Calculated properties

| formula | space group | theory | rms displacement along one axis at 298 K (Sr) [Å] | rms displacement along one axis at 298 K (Te) [Å] | rms displacement along one axis at 298 K (I) [Å] |
|---|---|---|---|---|---|
| Sr2TeI2 | P-3m1 | r²SCAN+rVV10 | 0.140 | 0.128 | 0.152 |